Computed values

the reaction MoCpCl* → Mo(Cp)* + Cl* on Mo(110) by RPBE//rev-vdW-DF2 → activation barrier from the adsorbed reactant 0.43 eV
MoO₂I_ads → MoO₂_ads + I_ads on silicon-terminated tetragonal MoSi₂(112) by r²SCAN+rVV10//rev-vdW-DF2 (remark: the same calculation in rev-vdW-DF2 missed its lab check; the surface itself rearranges) → activation barrier from the adsorbed reactant 0.08 eV
*RuCl(CO) → *Ru(CO) + *Cl over Ru(0001) by rev-vdW-DF2 (remark: this method missed its lab check) → activation barrier from the adsorbed reactant 0.35 eV
*AlF₂ → *AlF + *F over Ir(111) by RPBE//rev-vdW-DF2 → activation barrier from the adsorbed reactant 1.26 eV